Simulation summary

When Sc4Ni3In (space group R-3m) is calculated with HSE06 hybrid DFT, the lowest zone-centre optic mode frequency (negative when imaginary) is -41.68 cm⁻¹.
When BaLaFeSnO6 (space group Pc, No. 7) (no spin) is calculated with r2SCAN meta-GGA, the energy difference E − E(FM start) is 1963 meV per Fe atom.
We ran r2SCAN meta-GGA on TiZr2N (space group Immm) and found that its heat of formation is -1.07 eV atom⁻¹.
We ran vdW-DF2 on ordered Hf0.5Zr0.5N (space group P-6m2, No. 187) (started as P-6m2) (remark: doubtful) and found that its mean Fermi velocity ⟨v_F⟩ is 4.579 10⁵ m/s.
When B3AlNAs3 (space group P3m1, No. 156) is calculated with DFT (PBEsol), the average volume per atom is 13.4 Å³ per atom.
When BaPdS2O (space group Cmcm) is calculated with vdW-DF3-opt2, the DOS within ~0.2 eV of E_F is 0.488 states/eV per atom.
We ran HSE06 hybrid DFT on ilmenite-type zinc metagermanate (-2.25% biaxial strain in the (11-20) plane, other dimensions held) and found that its photon energy at which the absorption coefficient reaches 10 μm⁻¹ is 6.066 eV, its R(589 nm) is 9.401 %, its refractive index at 589 nm is 1.884, its extinction coefficient at 589 nm is 0.000, its refractive index at 193 nm is 2.167 and its extinction coefficient at 193 nm is 0.199.
We ran r2SCAN+D3(BJ) on Mo3S3SeTe2 (space group Cm, No. 8) and found that its heat of formation is -0.73 eV atom⁻¹.
We ran DFT (PBEsol) on HfZr2VN4 (space group Cm, No. 8) (+1.5% uniaxial strain along [100]) and found that its magnetic moment is 0.00 μ_B/atom.
We ran GAM on Mn3FeNi4 (space group P2/m, No. 10) and found that its magnetic moment is 2.13 μ_B/atom.
When Ti2ZnN (space group P63/mmc, No. 194) is calculated with DFT (PBEsol), the average volume per atom is 12.8 Å³ per atom.
When Te2SeSO8 (space group Cm, No. 8) (+0.5% uniaxial strain along [010]) is calculated with evGW0@r2SCAN, the calculated VBM–CBM gap is 4.70 eV.